Calculated properties

## amorphous phase of WO3, reaction W-O + NH3 → W-NH2 + H-O of one molecule with one W-O bond, lowest found in a search over such bonds
r2SCAN+rVV10 results
remark: this method missed its lab check on reaction energies; a learned potential made the glass; its cells are open ones, with large voids; the search is unsure in glasses with a metal
reaction energy relative to the gas-phase molecule and the pristine glass (negative = exothermic): -0.75 eV

## amorphous indium zinc oxide with an atomic In:Zn ratio of 1:5, O atom (bonded to 4 Zn; 2.82 Å from the defect) at interstitial H (charge -1; as a hydroxyl; nearest metals Zn at 2.2 Å, Zn at 2.3 Å, Zn at 2.4 Å, Zn at 2.4 Å and Zn at 2.5 Å)
LAK on r2SCAN geometries results
remark: such values missed their lab check; a learned potential made the glass; metals trap two of the electrons, and in HSE06 such forms are almost never as stable as charge +1; includes a lasting rearrangement of the glass
C_Q (e²qQ/h) of ¹⁷O: -2.89 MHz

## bare Ni(111), Ti atom (in C6H18N3Ti; bonded to 3 N, and to 2 Ni of the surface) of the adsorbed product of the step Ti(NMe2)4 → Ti(NMe2)3* + NMe2*, coverage 1.20 per nm²
r2SCAN ΔSCF on r2SCAN+rVV10 geometries results
remark: its lab check passed, but had no case like this; its calibration, in a metal, may not carry over; the product may have lower forms; less sure for a transition metal in a compound
Ti 2p3/2 binding energy (referenced to the Fermi level, calibrated to one measured line): 454.74 eV

## MgZnO2 (Pmc21), Zr on Zn's site, an ordered alloy, in the growth that favours it most, with chemical potentials relative to the elements of -4.68 eV for Zr and 0 eV for Zn
r2SCAN with HSE06 band edges results
remark: the host itself is unstable; the chemical potentials are unsure; an unsure finite-size correction; not checked against measurements
formation energy at the VBM for charge state +2: -4.13 eV
defect formation energy at mid-gap: -0.27 eV

## otherwise clean silicon (001)-(2×1) surface, reaction CH3* + H* → CH4(g) (recombinative desorption) at facing atoms of two dimer rows (Ge-CH3 and Ge-H), 2.36 nm² cell
r2SCAN+rVV10 results
remark: not checked against measurements; a bare dimer is flat rather than buckled in some state; a state with two lone dangling bonds may have a lower, spin-polarized form; its electronic state is in doubt
ΔEr to the adsorbed product state, prior to desorption: 1.14 eV

## hydroxylated (101) surface of α-cristobalite SiO2 with 4.9 single silanol groups nm⁻², etch step (*NH)(*O)2SiF + H2O(g) → (*O)2SiF(OH)···*NH2 (H2O adding across the Si-N back bond; NH in place of one of the site's O neighbours), 1.63 nm² cell
transition-state theory on r2SCAN+rVV10 results
remark: this method missed its lab check on barriers
log10 of the rate per empty site in s⁻¹ for gas-phase reactant at 1 Torr crossing the barrier at 25 °C: -12.0
log10 of the rate per empty site in s⁻¹ for gas-phase reactant at 1 Torr crossing the barrier at 250 °C: -6.2
log10 of the rate per empty site in s⁻¹ for gas-phase reactant at 1 Torr crossing the barrier at 600 °C: -2.9
log10 k (k in s⁻¹) at 25 °C, starting from the adsorbed state: -12.0
log10 k (k in s⁻¹) at 250 °C, starting from the adsorbed state: -1.8
log10 k (k in s⁻¹) at 600 °C, starting from the adsorbed state: 3.6

## Rh in place of one Si atom 2.6 Å below the Si-terminated MnP-type RhSi(011) surface, axes b < a < c
rev-vdW-DF2 results
height of Rh relative to the top atomic plane of the clean surface: -2.32 Å
off-center displacement of Rh: 0.30 Å
r(Rh–nearest Si): 2.40 Å
distance from the Rh atom to its nearest Rh neighbor: 2.60 Å
Bader charge on Rh: -0.40 e
maximal displacement magnitude among host atoms: 0.52 Å

## ordered Mg0.25Zn0.75Se (P-43m), palladium-on-magnesium substitution (Pd_Mg), an ordered alloy, in the growth that favours it most, with chemical potentials relative to the elements of -0.17 eV for Pd and -2.34 eV for Mg
r2SCAN with HSE06 band edges results
remark: an unsure finite-size correction; not checked against measurements
formation energy at the VBM for charge state +3: 1.48 eV

## the aqueous equilibrium [Ge(OH)6]²⁻ + C2H4O3 ⇌ [Ge(C2H2O3)(OH)4]²⁻ + 2 H2O, ligand, in any protonation state: glycolate
PBE0-D3(BJ)/SMD//B3LYP-D4 with no outer waters results
remark: not checked against measurements, and ωB97M-V/SMD's mean absolute error on binding constants is 9.3 log units
log K value for the reaction at 25 °C: 15.8

## W_In point defect close to the interface of amorphous HfO2 on amorphous In3GaZn2O8, 0.7 Å into the amorphous In3GaZn2O8 from interface 2, at a site bonded to 6 O
DFT-HSE06 results
remark: one site in one model; includes a wider rearrangement of the stack; not converged with the cell's size
effective electron correlation energy, U_eff, of the defect in charge state +2: -1.37 eV

## amorphous gallium zinc oxide with an atomic Ga:Zn ratio of 1:2, Ga atom (bonded to 5 O; 3.71 Å from the defect) at interstitial H (charge -1; as a hydroxyl; nearest metals Zn at 2.5 Å, Ga at 2.5 Å, Zn at 2.6 Å, Ga at 2.7 Å and Zn at 2.8 Å)
LAK on r2SCAN geometries results
remark: such values missed their lab check; a learned potential made the glass; it may ionize in a larger cell; metals trap two of the electrons, and in HSE06 such forms are almost never as stable as charge +1; the sign means little, as η is near 1
⁷¹Ga C_Q: 29.1 MHz

## Si(CH3)3(OC(CH3)(CHC(CH3)(O))) adsorbed on Pt(111)
detailed balance with unit sticking on optB88-vdW//rev-vdW-DF2 results
remark: the same calculation in rev-vdW-DF2 missed its lab check on binding energies
log10(kd/s⁻¹) for desorption at 200 °C: 0.1
log10(kd/s⁻¹) for desorption at 300 °C: 3.6
log10(kd/s⁻¹) for desorption at 400 °C: 6.0

## elementary step Co(CH2CHCH2)(CO)3* → Co(CH2CHCH)(CO)3* + H* on CoSi(100) (Co/Si termination) precovered with 15.4 H nm⁻², 1.56 nm² cell
harmonic transition-state theory on RPBE//rev-vdW-DF2 results
remark: an adsorbed state may be short-lived; may be too fast, as any rise to the separated fragments isn't counted; the reactant is unbound in this method, so this means little
200 °C forward rate constant, log10(k/s⁻¹): 6.7
300 °C forward rate constant, log10(k/s⁻¹): 7.9
400 °C forward rate constant, log10(k/s⁻¹): 8.7

## hexagonal La2O3 (P-3m1), Y on La's site next to Y on La's site, charge -1, spin 1/2, about C1 symmetry, nucleus: La with 7 O at 2.35 to 2.89 Å, with the most spin
DFT-HSE06 results
remark: the defect's images may have set the spin's place
Voronoi spin population of the atom: 0.103 electrons
integrated s spin density inside the atomic PAW sphere: 0.001 electrons
Np↑ − Np↓ in the atom's PAW sphere: 0.004 electrons
atomic d spin population ρd (PAW sphere): 0.045 electrons
Nf↑ − Nf↓ in the atom's PAW sphere: 0.011 electrons

## amorphous indium gallium oxide with an atomic In:Ga ratio of 3:1, In atom (bonded to 6 O at 2.09 to 2.40 Å), defect-free, quenched sample 7
DFT-r2SCAN results
remark: such values missed their lab check, which had only other elements; a learned potential made the glass; the sign means little, as η is near 1
QCC C_Q for In-115: -237 MHz
asymmetry parameter η of the electric field gradient tensor: 0.90

## exchange reaction SiH2I2(g) + SiCl4(g) → SiHClI2(g) + SiHCl3(g)
ωB97M-V//ωB97X-D3(BJ) results
remark: not checked against measurements
enthalpy barrier at 298 K with respect to the free reactants on the singlet potential energy surface: 180.4 kJ/mol

## zinc monoselenide, phosphorus-on-selenium substitution (P_Se), net spin 1 μB at charge 0 and 0 μB at charge -1
HISS + one-dimensional multiphonon theory with HSE06 coupling results
remark: from an extrapolated curve; near or past the s-wave limit, so it only shows fast capture; such values missed their lab check badly, and real capture can be far faster
direct multiphonon hole capture cross-section at room temperature, charge state -1: 7.8e-13 cm²

## gas-phase dissociation TiCl3(dmp)⁻ → TiCl2(dmp) + Cl⁻, dmp: 3-dimethylaminopropyl
ωB97M-V//ωB97X-D3(BJ) results
remark: not checked against measurements
dissociation energy at 0 K: 2.07 eV

## the gas-phase abstraction W(CH3)6 + NH2 → W(CH2)(CH3)5 + NH3
ωB97X-D3(BJ) results
entropy change from separated reactants to the transition state on the doublet potential energy surface at 298 K and 1 bar: -138.6 J/(mol K)
ZPVE term in the enthalpy barrier for the doublet channel with respect to infinitely separated reactants: -1.1 kJ/mol

## zinc-blende boron nitride, beryllium-silicon pair (Be_B–Si_B), charge 0
DFT-r2SCAN results
remark: such values missed their lab check
initial-state chemical shift of the nitrogen 1s binding energy for one atom 1.0 Å from the centre of the defect, referenced to the perfect lattice: -0.68 eV
initial-state ΔEB(N 1s) w.r.t. perfect crystal (avg. of 2 atoms at r = 2.1 Å from defect center, lower-valued of 2 site types at this r): -1.06 eV
mean N 1s BE shift vs. defect-free bulk in the initial-state approximation (2 atoms 2.1 Å from the defect centre, higher-valued of 2 groups at this distance): 0.36 eV
initial-state chemical shift of the nitrogen 1s binding energy for one atom 2.8 Å from the centre of the defect, referenced to the perfect lattice: -1.26 eV
initial-state chemical shift of the nitrogen 1s binding energy for one atom 2.9 Å from the centre of the defect, referenced to the perfect lattice: 0.38 eV

## transition state of the gas-phase ligand metathesis of Ti(CH3)Cl3 with Al(C2H5)3 yielding Ti(C2H5)(CH3)Cl2 and Al(C2H5)2Cl, singlet path, step 1 of 2
ωB97X-D3(BJ) results
separation of the aluminum and chlorine atoms between which the reaction forms a bond: 2.52 Å
Mayer bond order of the Al–Cl bond formed in the reaction: 0.30

## single interstitial Ir atom in a-Nb2O5, charge +3, mean over cells
DFT-r2SCAN results
remark: a learned potential made the glass
Bader net charge qB of Ir at the initial site of the migration path: 1.52 e
initial-state total magnetic moment for migration: 0.0 μ_B
NN distance of Ir (initial state, IS, of the migration path): 1.99 Å
E_strain of the glass (initial state of migration): 3.57 eV

## near-interfacial V_O defect with one N atom added, a-SiO2 on a-InGaZnO4, 6.4 Å into the amorphous InGaZnO4 from interface 1
DFT-HSE06 results
remark: one site in one model; the defect moves or rebonds away from this site
net magnetic moment (spin only) in charge state +5: 0.00 μ_B
minimum bond length at the N atom (N–O bond), charge state +5: 1.222 Å
IAO atomic charge of N for the defect in charge state +5: 0.37 e

## bare InAs(110), Cl atom (in Cl3Hf; bonded to Hf; Cl-Hf 2.29 Å) of the adsorbed product of the step HfCl4 → HfCl3* + Cl*, coverage 0.64 per nm²
HSE06 ΔSCF on r2SCAN+rVV10 geometries results
remark: its lab check passed, but had no case like this; the product may have lower forms
Cl 2p3/2 core-level binding energy (CLBE, from the surface's pre-adsorption vacuum level, aligned to one measured peak): 204.54 eV